At the PBEsol on HSE06 geometries level, a palladium atom occupying a silicon lattice site in 4H-carborundum [P6$_3$mc, #186] (4H polytype, charge 0, spin 1, on the hexagonal site of Si, about Cs symmetry, nucleus: C with 4 Si at 1.87 to 1.89 Å, 4.79 Å from the atom with the most spin) (remark: the ground state is unsure) shows a ¹³C isotropic hyperfine parameter a$_{iso}$ of 5.53 MHz, a ¹³C anisotropic hyperfine parameter b (A∥ = a + 2b) of 1.29 MHz and a spin density integrated over the atom's Voronoi cell of 0.024 electrons.

According to DD-PBE0 on HSE06 geometries, a substitutional magnesium atom adjacent to a substitutional nitrogen atom in C (carbon) [Fd-3m, #227] (charge 0, spin 1/2, about Cs symmetry, nucleus: C with 3 C at 1.48 to 1.49 Å and 1 Mg at 1.87 Å, with the most spin) has a ¹³C isotropic hyperfine parameter a$_{iso}$ of 60.7 MHz, a ¹³C anisotropic hyperfine parameter b (A∥ = a + 2b) of 55.8 MHz and a spin density integrated over the atom's Voronoi cell of 0.447 electrons.